LDA run on antifluorite Li2O, Sn on the Li site (SnLi), 6.25% Sn-doped (remark: doubtful: the moment doesn't fit the electron count, so bands are partly filled on this k-mesh) finished: net magnetic moment of the simulation cell (spin only) = 0.780 μB, largest single-site spin moment (m_max) = 0.167 μB
TM run on YAlO3 [R-3c], neutral Al vacancy, 40-atom cell finished: net magnetic moment of the simulation cell (spin only) = 3.001 μB, largest single-site spin moment (m_max) = 0.311 μB
HSE06 run on PtMn3N [P-4m2], neutral vacancy on the Mn sublattice (VMn) (site 2 of 2), 40 atoms per supercell finished: net magnetic moment of the simulation cell (spin only) = 4.214 μB, largest single-site spin moment (m_max) = 3.511 μB
PBEsol run on AlWO4 [C2/m], Ir on the W site (IrW), site fraction 1/6 finished: net magnetic moment of the simulation cell (spin only) = 1 μB, largest single-site spin moment (m_max) = 0.410 μB
r²SCAN+D3(BJ)-ATM run on Cu5Sc5O13 [P1], Y on the Sc site (YSc) (site 3 of 5), 20% Y-doped finished: net magnetic moment of the simulation cell (spin only) = 2 μB, largest single-site spin moment (m_max) = 0.596 μB
PBEsol run on ZnMoO4 [P2/c], Br substituting for O (2-fold site), 1 in 16 finished: net magnetic moment of the simulation cell (spin only) = 1 μB
AM05 run on La2FeAlO6 [C2/m], N substituting for O (5-fold site), 4.17% N finished: net magnetic moment of the simulation cell (spin only) = 19 μB, largest single-site spin moment (m_max) = 3.888 μB
optB88-vdW run on Na4LiI5 [Immm], neutral I vacancy (site 1 of 3), 50-atom cell finished: net magnetic moment of the simulation cell (spin only) = 1 μB, largest single-site spin moment (m_max) = 0.154 μB
PBEsol run on KBaSb [P31m], Sn substituting for Sb (next to 3 Ba and 6 K), 1 in 18 finished: net magnetic moment of the simulation cell (spin only) = 1 μB, largest single-site spin moment (m_max) = 0.441 μB
BEEF-vdW run on AlSe [P6_3mc], As on the Se site (AsSe) (site 4 of 4), site fraction 1/24 finished: net magnetic moment of the simulation cell (spin only) = 0.975 μB, largest single-site spin moment (m_max) = 0.176 μB
r²SCAN+D3(BJ) run on NaO [P6_3/mmc], neutral vacancy on the Na sublattice (VNa) (site 2 of 2), 32 atoms per supercell finished: net magnetic moment of the simulation cell (spin only) = 1 μB, largest single-site spin moment (m_max) = 0.131 μB
r2SCAN run on FeSr2AsO6 [I4/m], Mn on the Fe site (MnFe), site fraction 1/4 (remark: not the ground state) finished: net magnetic moment of the simulation cell (spin only) = 19 μB, largest single-site spin moment (m_max) = 4.005 μB
r2SCAN run on Fe2Sr2LiN3 [C2/c], In on the Fe site (InFe), site fraction 1/8 finished: net magnetic moment of the simulation cell (spin only) = 3 μB, largest single-site spin moment (m_max) = 2.831 μB
PBEsol run on cotunnite HfO2 [Pnma], Cu on the Hf site (CuHf), 12.5% Cu-doped finished: net magnetic moment of the simulation cell (spin only) = 1 μB, largest single-site spin moment (m_max) = 0.338 μB
HSE06 run on Sn2Si5 [C2/m], P on the Si site (PSi) (site 2 of 5), site fraction 1/30 (remark: doubtful) finished: net magnetic moment of the simulation cell (spin only) = 0.500 μB, largest single-site spin moment (m_max) = 0.033 μB
HSE06 run on PbCdKCs [Ama2], Ba on the K site (BaK), 25% Ba-doped (remark: doubtful) finished: net magnetic moment of the simulation cell (spin only) = 0.250 μB, largest single-site spin moment (m_max) = 0.009 μB
rVV10 run on SeO2 [P2_12_12_1], N on the O site (NO) (1-fold site), site fraction 1/16 finished: net magnetic moment of the simulation cell (spin only) = 1 μB, largest single-site spin moment (m_max) = 0.602 μB
r2SCAN run on TaLaBa2O6 [R-3], Pt on the Ta site (PtTa), site fraction 1/4 finished: net magnetic moment of the simulation cell (spin only) = 1 μB, largest single-site spin moment (m_max) = 0.395 μB
HSE06 run on AlSb, Ru on the Al site (RuAl), site fraction 1/16 finished: net magnetic moment of the simulation cell (spin only) = 1 μB, largest single-site spin moment (m_max) = 0.516 μB
PBEsol run on Rh2IrTi3 [P4/mmm], vanadium on the Ti site (next to 8 Rh and 4 Ti), site fraction 1/12 (remark: doubtful) finished: net magnetic moment of the simulation cell (spin only) = 1.339 μB
MGGAC run on Hf2PbCaO6 [Imm2], Ag on the Ca site (AgCa), site fraction 1/4 (remark: doubtful: the moment doesn't fit the electron count, so bands are partly filled on this k-mesh) finished: net magnetic moment of the simulation cell (spin only) = 0.834 μB, largest single-site spin moment (m_max) = 0.085 μB
PBEsol run on HfSiO4 [I41/amd], Re substituting for Si, 25% Re finished: net magnetic moment of the simulation cell (spin only) = 3 μB
r²SCAN+rVV10 run on MnLiKCl6 [P312], neutral Cl self-interstitial (Cl_{i}), 27 atoms per supercell finished: net magnetic moment of the simulation cell (spin only) = 10 μB, largest single-site spin moment (m_max) = 3.406 μB
HSE06 run on VNiNa2F7 [Imma], neutral vacancy on the vanadium sublattice (v_{V}), 44 atoms per supercell (remark: not the ground state; doubtful: two programs disagree under PBEsol) finished: net magnetic moment of the simulation cell (spin only) = 11 μB